Computed values

Calculations on VAl (space group Cm) with DFT (PBEsol) yield an average volume per atom of 14.0 A^3/atom.
Calculations on CdMg2Se4Zn (space group No. 111) with r2SCAN meta-GGA yield a total (electronic + ionic) dielectric constant of 8.1.
Calculations on GeO6SeSr (space group No. 149) with SevenNet-l3i5 (machine-learned potential) yield an average volume per atom of 13.1 A^3/atom.
With r2SCAN meta-GGA, we obtain for Ga3In2P4Sb (space group No. 8) a ⟨dNN⟩ (P site, 4-fold coordination) of 2.454 Å.
Calculations on AgLiSc2Te4 (space group No. 82) with DFT (PBEsol) yield a harmonic average of the effective mass of holes over crystal directions of 1.824 m_e, a G_VRH of 5.39 GPa, a Young's modulus E in the Hill approximation of 15.33 GPa, a single-crystal elastic constant C11 of 37.65 GPa and a single-crystal elastic constant C12 of 29.04 GPa.
Calculations on manganese monoxide (space group No. 36) (-3% biaxial strain in the (001) plane) with PBEsol+DMFT yield a largest persistent d-electron local moment in the paramagnet of 4.804 μ_B and a largest instantaneous d-electron local moment of 4.823 μ_B.
Calculations on TaTiSi2As2 (space group P4mm) with DFT (PBEsol) yield a single-crystal elastic constant C33 of 324.9 GPa, a single-crystal elastic constant C44 of 95.51 GPa, a directionally averaged bare plasma frequency of 3.574 eV, an in-plane Drude plasma frequency of 4.112 eV, a c-axis unscreened plasma energy of 2.118 eV and a direction-averaged ρλ of 20.49 10⁻¹⁶ Ω m².
Calculations on AuTi4Zn (space group No. 123) with PET-OMat-S (machine-learned potential) yield a frequency of the lowest Γ-point optical mode (negative values denote imaginary frequencies) of 78.63 cm^-1.
Calculations on KLi2NaTe2 (space group No. 99) with HSE06 hybrid DFT yield a theoretical band gap of 2.81 eV.
Calculations on Rb2Te5 (space group C2/m) with MS2 yield a theoretical band gap of 0.60 eV.
With HSE03, we obtain for AgF6Fr2Ga (space group No. 225) (+1.5% biaxial strain in the (111) plane, other dimensions held) a theoretical lowest direct band-gap energy E_dir of 4.582 eV, a ΔE vs. the undeformed cell of 2.231 meV/atom and an average in-plane stress (σxx + σyy)/2 (tensile > 0) of 1.265 GPa.
With rev-vdW-DF2, we obtain for TaP2 (space group P6/mmm) an average volume per atom of 14.8 A^3/atom.